DFT results

## NaCa6Mn7Te14 [P2/c]
r²SCAN results
density: 4.51 g/cm³
energy above competing phases: 92 meV/atom
cohesive energy: 3.53 eV/atom
states at Fermi level: 0.31 per eV per atom

## monoclinic Cu3MnInSnO6 [No. 5]
r2SCAN+U results
density: 6.01 g/cm³
energy above competing phases: 28 meV/atom

## monoclinic MnIr3Sn2 [No. 12]
r²SCAN results
density: 14.75 g/cm³
energy above competing phases: 165 meV/atom
cohesive energy: 5.35 eV/atom
states at Fermi level: 0.45 per eV per atom

## monoclinic Gd2VO5 [No. 14]
r2SCAN+U results
density: 7.83 g/cm³
energy above competing phases: 46 meV/atom